Relaxed structures from a DFT study of AlHI adsorbed on Al/Cu-terminated θ-CuAl2(101)

They can include metastable forms and reference structures, such as a clean host or a free molecule. Learned potentials proposed many of the starting structures, and made any amorphous part.

A slab (Al49Cu24HI), relaxed in rev-vdW-DF2 with the first 30 atoms held:
75
Lattice="12.0884 0 0 -3.0221 11.6434 0 0 0 22.5" pbc="T T F"
Al 3.979 2.763 6
Al 10.023 2.763 6
Al 0.957 6.644 6
Al 7.001 6.644 6
Al -2.065 10.525 6
Al 3.979 10.525 6
Cu 0 1.254 6.348
Cu 6.044 1.254 6.348
Cu 3.022 5.135 6.348
Cu 9.066 5.135 6.348
Cu 0 9.016 6.348
Cu 6.044 9.016 6.348
Al 0.957 3.626 6.696
Al 7.001 3.626 6.696
Al 3.979 7.507 6.696
Al 10.023 7.507 6.696
Al 0.957 11.388 6.696
Al 7.001 11.388 6.696
Al 2.065 1.235 7.896
Al 8.11 1.235 7.896
Al -0.957 5.116 7.896
Al 5.088 5.116 7.896
Al 2.065 8.997 7.896
Al 8.11 8.997 7.896
Cu 3.022 3.607 8.244
Cu 9.066 3.607 8.244
Cu 0 7.488 8.244
Cu 6.044 7.488 8.244
Cu 3.022 11.369 8.244
Cu 9.066 11.369 8.244
Al 5.074 2.073 8.594
Al 11.107 2.074 8.589
Al 2.037 5.962 8.593
Al 8.097 5.967 8.594
Al 5.066 9.841 8.584
Al -0.969 9.851 8.588
Al 0.97 3.563 9.744
Al 7 3.575 9.743
Al 7.005 11.322 9.737
Al 3.99 7.447 9.755
Al 10.036 7.466 9.75
Al 0.977 11.329 9.761
Cu 3.032 2.042 10.139
Cu 6.026 5.929 10.138
Cu 3.016 9.805 10.146
Cu 9.057 9.812 10.148
Cu 9.056 2.06 10.167
Cu -0.027 5.922 10.163
Al 10.018 4.4 10.448
Al 1.004 0.487 10.51
Al 7.002 0.515 10.529
Al 3.998 4.37 10.506
Al 0.968 8.258 10.514
Al 7.006 8.269 10.503
Al 11.128 1.953 11.606
Al 2.036 5.875 11.63
Al -0.982 9.765 11.648
Al 5.093 2.016 11.686
Al 8.042 5.885 11.672
Al 5.043 9.761 11.651
Cu 3.077 0.434 12.04
Cu 9.079 0.43 12.005
Cu 0.048 4.284 12.028
Cu 6.061 4.311 12.02
Cu 3.05 8.18 12.03
Cu 9.084 8.206 12.028
Al 1.767 2.56 12.341
Al -1.373 6.413 12.313
Al 1.69 10.287 12.341
Al 7.704 10.302 12.331
Al 7.883 2.709 12.357
Al 4.692 6.393 12.357
H 8.987 3.415 13.596
Al 10.53 4.096 13.772
I 11.063 3.784 16.206

A slab (Al49Cu24HI), relaxed in rev-vdW-DF2 with the first 30 atoms held:
75
Lattice="12.0884 0 0 -3.0221 11.6434 0 0 0 22.5" pbc="T T F"
Al 3.979 2.763 6
Al 10.023 2.763 6
Al 0.957 6.644 6
Al 7.001 6.644 6
Al -2.065 10.525 6
Al 3.979 10.525 6
Cu 0 1.254 6.348
Cu 6.044 1.254 6.348
Cu 3.022 5.135 6.348
Cu 9.066 5.135 6.348
Cu 0 9.016 6.348
Cu 6.044 9.016 6.348
Al 0.957 3.626 6.696
Al 7.001 3.626 6.696
Al 3.979 7.507 6.696
Al 10.023 7.507 6.696
Al 0.957 11.388 6.696
Al 7.001 11.388 6.696
Al 2.065 1.235 7.896
Al 8.11 1.235 7.896
Al -0.957 5.116 7.896
Al 5.088 5.116 7.896
Al 2.065 8.997 7.896
Al 8.11 8.997 7.896
Cu 3.022 3.607 8.244
Cu 9.066 3.607 8.244
Cu 0 7.488 8.244
Cu 6.044 7.488 8.244
Cu 3.022 11.369 8.244
Cu 9.066 11.369 8.244
Al 5.063 2.074 8.589
Al 11.118 2.073 8.594
Al 2.053 5.967 8.594
Al 8.081 5.962 8.593
Al -0.977 9.842 8.585
Al 5.075 9.851 8.588
Al 0.956 3.575 9.743
Al 7.013 3.563 9.744
Al 0.961 11.322 9.738
Al 10.034 7.447 9.755
Al 3.992 7.466 9.751
Al 7.02 11.329 9.761
Cu 9.075 2.042 10.138
Cu -0.018 5.93 10.138
Cu 3.013 9.811 10.148
Cu 9.06 9.805 10.146
Cu 3.011 2.06 10.167
Cu 6.017 5.922 10.162
Al 3.973 4.402 10.447
Al 0.957 0.515 10.529
Al 7.048 0.486 10.51
Al 10.042 4.37 10.505
Al 0.962 8.269 10.503
Al 7.012 8.258 10.514
Al 5.084 1.953 11.605
Al 8.081 5.876 11.63
Al 5.062 9.765 11.648
Al 11.136 2.016 11.686
Al 1.997 5.886 11.673
Al -1.001 9.762 11.651
Cu 3.036 0.431 12.006
Cu 9.121 0.435 12.039
Cu 0.014 4.312 12.018
Cu 6.093 4.286 12.026
Cu 3.041 8.205 12.029
Cu 9.094 8.181 12.031
Al 7.811 2.56 12.342
Al 4.674 6.412 12.316
Al 1.66 10.301 12.332
Al 7.735 10.288 12.341
Al 1.837 2.709 12.355
Al -1.351 6.394 12.357
H 2.93 3.431 13.593
Al 4.484 4.081 13.765
I 5.023 3.749 16.194

A slab (Al49Cu24HI), relaxed in rev-vdW-DF2 with the first 30 atoms held:
75
Lattice="12.0884 0 0 -3.0221 11.6434 0 0 0 22.5" pbc="T T F"
Al 3.979 2.763 6
Al 10.023 2.763 6
Al 0.957 6.644 6
Al 7.001 6.644 6
Al -2.065 10.525 6
Al 3.979 10.525 6
Cu 0 1.254 6.348
Cu 6.044 1.254 6.348
Cu 3.022 5.135 6.348
Cu 9.066 5.135 6.348
Cu 0 9.016 6.348
Cu 6.044 9.016 6.348
Al 0.957 3.626 6.696
Al 7.001 3.626 6.696
Al 3.979 7.507 6.696
Al 10.023 7.507 6.696
Al 0.957 11.388 6.696
Al 7.001 11.388 6.696
Al 2.065 1.235 7.896
Al 8.11 1.235 7.896
Al -0.957 5.116 7.896
Al 5.088 5.116 7.896
Al 2.065 8.997 7.896
Al 8.11 8.997 7.896
Cu 3.022 3.607 8.244
Cu 9.066 3.607 8.244
Cu 0 7.488 8.244
Cu 6.044 7.488 8.244
Cu 3.022 11.369 8.244
Cu 9.066 11.369 8.244
Al 5.076 2.083 8.596
Al 11.109 2.069 8.597
Al 2.058 5.973 8.594
Al 8.082 5.958 8.581
Al -0.977 9.842 8.59
Al 5.068 9.839 8.607
Al 0.944 3.567 9.729
Al 10.028 7.441 9.722
Al 7 11.344 9.748
Al 7.02 3.57 9.762
Al 3.992 7.457 9.764
Al 0.958 11.345 9.775
Cu 3.013 2.033 10.126
Cu -0.005 5.937 10.142
Cu 9.056 2.05 10.154
Cu 6.032 5.926 10.151
Cu 3.008 9.819 10.162
Cu 9.057 9.83 10.166
Al 0.973 0.54 10.458
Al 7.007 0.5 10.509
Al 4.002 4.388 10.494
Al 10.032 4.389 10.506
Al 0.984 8.263 10.512
Al 6.999 8.274 10.52
Al 8.063 5.866 11.648
Al -0.978 9.763 11.615
Al 5.036 1.989 11.663
Al 11.076 2.045 11.72
Al 2.037 5.895 11.66
Al 5.078 9.779 11.685
Cu 9.069 0.438 12.025
Cu 0.021 4.338 12.02
Cu 6.061 4.302 12.037
Cu 3.054 8.205 12.046
Cu 9.086 8.169 11.973
Cu 2.963 0.474 12.121
Al 1.971 2.876 12.251
Al -1.361 6.413 12.333
Al 1.686 10.344 12.348
Al 7.819 10.424 12.313
Al 7.712 2.525 12.367
Al 4.724 6.434 12.35
Al 0.858 0.694 13.441
H 9.066 10.853 13.487
I 0.455 1.438 15.831

A slab (Al49Cu24HI), relaxed in rev-vdW-DF2 with the first 30 atoms held:
75
Lattice="12.0884 0 0 -3.0221 11.6434 0 0 0 22.5" pbc="T T F"
Al 3.979 2.763 6
Al 10.023 2.763 6
Al 0.957 6.644 6
Al 7.001 6.644 6
Al -2.065 10.525 6
Al 3.979 10.525 6
Cu 0 1.254 6.348
Cu 6.044 1.254 6.348
Cu 3.022 5.135 6.348
Cu 9.066 5.135 6.348
Cu 0 9.016 6.348
Cu 6.044 9.016 6.348
Al 0.957 3.626 6.696
Al 7.001 3.626 6.696
Al 3.979 7.507 6.696
Al 10.023 7.507 6.696
Al 0.957 11.388 6.696
Al 7.001 11.388 6.696
Al 2.065 1.235 7.896
Al 8.11 1.235 7.896
Al -0.957 5.116 7.896
Al 5.088 5.116 7.896
Al 2.065 8.997 7.896
Al 8.11 8.997 7.896
Cu 3.022 3.607 8.244
Cu 9.066 3.607 8.244
Cu 0 7.488 8.244
Cu 6.044 7.488 8.244
Cu 3.022 11.369 8.244
Cu 9.066 11.369 8.244
Al 5.076 2.089 8.588
Al 11.111 2.079 8.584
Al 2.041 5.955 8.589
Al 8.096 5.954 8.594
Al -0.969 9.848 8.594
Al 5.059 9.843 8.593
Al 0.96 3.56 9.738
Al 3.992 7.444 9.744
Al 10.022 7.455 9.744
Al 7.021 3.567 9.761
Al 0.97 11.347 9.751
Al 7.012 11.328 9.755
Cu 9.06 2.043 10.146
Cu 3.014 2.05 10.147
Cu 6.054 5.923 10.139
Cu 9.048 9.811 10.138
Cu -0.01 5.941 10.167
Cu 2.995 9.803 10.163
Al 0.952 8.281 10.448
Al 0.962 0.507 10.502
Al 7.012 0.495 10.514
Al 4.027 4.368 10.51
Al 10.024 4.396 10.53
Al 7.02 8.251 10.506
Al 5.063 2.003 11.648
Al 2.061 5.834 11.608
Al 5.058 9.757 11.63
Al 11.087 1.999 11.651
Al 8.115 5.897 11.686
Al -1.024 9.768 11.67
Cu 3.04 0.445 12.028
Cu 9.094 0.418 12.03
Cu 0.013 4.311 12.006
Cu 6.1 4.316 12.04
Cu 3.071 8.165 12.027
Cu 9.083 8.193 12.019
Al 1.66 2.541 12.331
Al 7.734 2.525 12.341
Al 4.789 6.44 12.342
Al 1.65 10.294 12.313
Al -1.184 6.588 12.358
Al 7.715 10.274 12.357
H -0.083 7.3 13.597
Al 1.462 7.975 13.77
I 1.998 7.651 16.201
